Computed values

r2SCAN run on cubic PbTiO3 (Pm-3m), starting symmetry: Pmmm (remark: doubtful: it includes the strain energy of another functional's geometry) finished: enthalpy of formation = -2.50 eV per atom; vs experimental value: PbTiO3 (P4mm): formation enthalpy = -1195 kJ/mol (298 K)
revPBE+D3(BJ) run on MgH4ZnO4 (P2/m) (remark: doubtful: it includes the strain energy of another functional's geometry) finished: enthalpy of formation = -1.41 eV per atom
PBEsol+D3 run on Si3Sb4 (P31c) (remark: doubtful: it includes the strain energy of another functional's geometry) finished: enthalpy of formation = 0.33 eV per atom
SevenNet-0 (machine-learned potential) run on GaInO3 (R-3) finished: enthalpy of formation = -1.70 eV per atom
PBEsol run on Zr8Al4CN3 (P-3m1) finished: enthalpy of formation = -1.10 eV per atom
PBEsol run on InGa2Al3P6 (Cm) finished: enthalpy of formation = -0.44 eV per atom
PBE run on Tl4ClBr3 (Cmmm) finished: enthalpy of formation = -0.92 eV per atom
PBEsol run on In2GaAlSe6 (Cm) finished: enthalpy of formation = -0.56 eV per atom
SevenNet-l3i5 (machine-learned potential) run on Sn5C3Ge2 (P3m1) finished: enthalpy of formation = 0.65 eV per atom
PBE+D3 run on Ga3AlO6 (Cm) finished: enthalpy of formation = -2.16 eV per atom
MACE-MPA-0+D3(BJ) (machine-learned potential) run on In2Al2PBi3 (Pmm2) finished: enthalpy of formation = 0.03 eV per atom
rSCAN run on NbP (P63/mmc) (remark: doubtful: it includes the strain energy of another functional's geometry) finished: enthalpy of formation = -0.89 eV per atom